Simulation summary

We ran scalar-relativistic Hartree-Fock on a single gas-phase pair of neutral Mn and Te atoms (lowest-energy state found, with respect to the isolated atoms) (remark: not checked against measurements) and found that its interatomic potential at 2.2 Å is 0.345 eV.

When an isolated pair of neutral Sr and Te atoms (lowest electronic state found, relative to the separate atoms) is calculated with scalar-relativistic CCSD(T) (remark: not checked against measurements), the interatomic potential at 0.4 Å is 5450.4 eV, the interatomic potential at 0.45 Å is 3878.4 eV, the interatomic potential at 0.5 Å is 2862.2 eV, the interatomic potential at 0.6 Å is 1667.4 eV, the interatomic potential at 0.7 Å is 1001.4 eV and the interatomic potential at 0.8 Å is 606.3 eV.

We ran scalar-relativistic LDA on a single gas-phase pair of neutral Ni and Au atoms (lowest-energy state found, with respect to the isolated atoms) (remark: not checked against measurements) and found that its interatomic potential at 0.35 Å is 7782.5 eV, its interatomic potential at 0.4 Å is 5282.6 eV, its interatomic potential at 0.45 Å is 3714.4 eV, its interatomic potential at 0.5 Å is 2674.4 eV, its interatomic potential at 0.6 Å is 1415.0 eV and its interatomic potential at 0.7 Å is 771.1 eV.

We ran scalar-relativistic Hartree-Fock on an isolated pair of neutral Ru and Bi atoms (lowest electronic state found, relative to the separate atoms) (remark: not checked against measurements) and found that its interatomic potential at 0.9 Å is 496.4 eV, its interatomic potential at 1 Å is 318.1 eV and its interatomic potential at 1.1 Å is 209.1 eV.

When a single gas-phase pair of neutral Cr and Tc atoms (lowest-energy state found, with respect to the isolated atoms) is calculated with scalar-relativistic r2SCAN (remark: not checked against measurements; r2SCAN's free Tc atom has a configuration that isn't the lowest in CCSD(T)), the interatomic potential at 0.9 Å is 164.7 eV, the interatomic potential at 1 Å is 94.97 eV, the interatomic potential at 1.1 Å is 54.52 eV, the interatomic potential at 1.2 Å is 30.40 eV, the interatomic potential at 1.3 Å is 15.75 eV and the interatomic potential at 1.4 Å is 7.183 eV.

We ran scalar-relativistic LDA on a single gas-phase pair of neutral Li and Mg atoms (lowest-energy state found, with respect to the isolated atoms) (remark: not checked against measurements) and found that its interatomic potential at 0.05 Å is 7509.6 eV, its interatomic potential at 0.07 Å is 4826.4 eV, its interatomic potential at 0.1 Å is 2906.9 eV, its interatomic potential at 0.125 Å is 2054.9 eV, its interatomic potential at 0.15 Å is 1515.1 eV and its interatomic potential at 0.2 Å is 899.8 eV.

When an isolated pair of neutral P and Ga atoms (lowest electronic state found, relative to the separate atoms) is calculated with scalar-relativistic PBE0 (remark: not checked against measurements), the interatomic potential at 1.8 Å is -0.138 eV and the interatomic potential at 2 Å is -1.661 eV.

We ran scalar-relativistic LDA on a single gas-phase pair of neutral H and Rb atoms (lowest-energy state found, with respect to the isolated atoms) (remark: not checked against measurements) and found that its interatomic potential at 2 Å is -1.755 eV.